{"compound": "GaInO₆Y₂", "space_group": "P6̄m2, no. 187", "system": "+2% uniaxial strain along [11-20]", "method": "PBE0@PBE", "calculated band gap Eg [eV]": 4.65}